Simulation summary

PW91 gives the point defect Sn_Ti in La2Ti2O7 pyrochlore (1 in 8) (remark: doubtful: it includes the strain energy of another functional's geometry) a substitution energy E_sub of 4.23 eV.
vdW-DF2 predicts that Cd substituting for In (site 1 of 2) in gamma-InSe (R3m) (1 in 14) (remark: doubtful: it includes the strain energy of another functional's geometry) has a substitution energy E_sub of 0.34 eV.
DFT-PBEsol gives the point defect Li_Pd in MgCu2-type BaPd2 (1 in 16) a substitution energy E_sub of 0.81 eV.
DFT-PBEsol gives the point defect Zn_Al in rhombohedral GaAlAsSb (R3m) (1 in 7) a substitution energy E_sub of 0.47 eV.
PET-MAD-S 1.6 (machine-learned potential) predicts that B substituting for Si in stannite Cu2HgSiTe4 (I-42m) (1 in 4) has a substitution energy E_sub of 0.92 eV.
DFT-PBE predicts that the point defect In_Cd in zinc-blende CdO (1 in 16) (remark: doubtful) has a substitution energy E_sub of -1.38 eV.
rVV10 gives the point defect P_S (site 3 of 4) in monoclinic NbMoS4 (Cm) (1 in 24) a substitution energy E_sub of 1.85 eV.
DFT-r2SCAN gives K substituting for Sr in Sr2HfRuO6 (I4/m) (1 in 6) (remark: doubtful: it includes the strain energy of another functional's geometry) a substitution energy E_sub of 2.71 eV.
DFT-PBEsol gives the point defect Na_Sr in tetragonal Sr2TiTaO6 (P4/mmm) (1 in 8) a substitution energy E_sub of 1.59 eV.
PET-OMat-S (machine-learned potential) gives Zn substituting for Si (site 1 of 2) in Pt6TiSi2 (P3) (1 in 6) a substitution energy E_sub of 0.34 eV.
DFT-PBE gives the point defect Sb_Se in rock-salt PbSe (1 in 16) a substitution energy E_sub of 1.85 eV.
DFT-PBEsol predicts that the point defect Mn_Ti in C54-TiSi2 (1 in 12) has a substitution energy E_sub of 1.02 eV.
PBE+D3(BJ) predicts that the point defect La_K in tetragonal KAu4Sn2 (I4/mcm) (1 in 4) (remark: doubtful: it includes the strain energy of another functional's geometry) has a substitution energy E_sub of -0.92 eV.
PET-OMat-S (machine-learned potential) gives the point defect Ge_Al (site 5 of 5) in trigonal WMoAl10 (P312) (1 in 40) a substitution energy E_sub of 0.59 eV.
WC gives the point defect Cd_Li in tetragonal LiGaSe2 (P-4m2) (1 in 8) (remark: doubtful: it includes the strain energy of another functional's geometry) a substitution energy E_sub of 2.01 eV.
DFT (LDA) gives the point defect C_N in rhombohedral MgGeN2 (R-3m) (1 in 14) (remark: doubtful: it includes the strain energy of another functional's geometry) a substitution energy E_sub of 4.60 eV.